SiBr2(ads) on the mixed Mo–Si termination of tetragonal MoSi2(110) was studied in detailed balance with unit sticking on optB88-vdW//rev-vdW-DF2 (remark: the same calculation in rev-vdW-DF2 missed its lab check on binding energies; some starts fell apart, so it may be short-lived), where its base-10 logarithm of the desorption rate constant in s⁻¹ at 200 °C equals -14.0, its base-10 logarithm of the desorption rate constant in s⁻¹ at 300 °C equals -8.6 and its base-10 logarithm of the desorption rate constant in s⁻¹ at 400 °C equals -4.9.
Within detailed balance with unit sticking on optB88-vdW//rev-vdW-DF2, HCN adsorbed on Al/Cu-terminated θ-CuAl2(101) (remark: the same calculation in rev-vdW-DF2 missed its lab check on binding energies) is found to have a base-10 logarithm of the desorption rate constant in s⁻¹ at 200 °C of 1.4, a base-10 logarithm of the desorption rate constant in s⁻¹ at 300 °C of 4.1 and a base-10 logarithm of the desorption rate constant in s⁻¹ at 400 °C of 6.0.
Within detailed balance with unit sticking on rev-vdW-DF2, adsorbed cyclo-C(CO)CHCHCHCH on the (111) surface of platinum (remark: this method missed its lab check on binding energies) is found to have a base-10 logarithm of the desorption rate constant in s⁻¹ at 200 °C of -14.5, a base-10 logarithm of the desorption rate constant in s⁻¹ at 300 °C of -8.6 and a base-10 logarithm of the desorption rate constant in s⁻¹ at 400 °C of -4.4.
the Ni(PF3)4 adsorbate on a Ni/Si-terminated NiSi(010) slab (bulk axes b < a < c) was studied in detailed balance with unit sticking on optB88-vdW//rev-vdW-DF2 (remark: the same calculation in rev-vdW-DF2 missed its lab check on binding energies; the surface itself rearranges), where its base-10 logarithm of the desorption rate constant in s⁻¹ at 200 °C equals 11.5, its base-10 logarithm of the desorption rate constant in s⁻¹ at 300 °C equals 12.4 and its base-10 logarithm of the desorption rate constant in s⁻¹ at 400 °C equals 13.0.
NiI2 on the Al-terminated (100) surface of NiAl was studied in detailed balance with unit sticking on r2SCAN+rVV10//rev-vdW-DF2 (remark: the same calculation in rev-vdW-DF2 missed its lab check on binding energies), where its base-10 logarithm of the desorption rate constant in s⁻¹ at 200 °C equals -39.0, its base-10 logarithm of the desorption rate constant in s⁻¹ at 300 °C equals -29.2 and its base-10 logarithm of the desorption rate constant in s⁻¹ at 400 °C equals -22.3.
Within detailed balance with unit sticking on RPBE//rev-vdW-DF2, atomic F adsorbed on Al/Cu-terminated η2-CuAl(001) (axes b < c < a) (remark: the same calculation in rev-vdW-DF2 missed its lab check on binding energies) is found to have a base-10 logarithm of the desorption rate constant in s⁻¹ at 200 °C of -42.7, a base-10 logarithm of the desorption rate constant in s⁻¹ at 300 °C of -32.8 and a base-10 logarithm of the desorption rate constant in s⁻¹ at 400 °C of -25.8.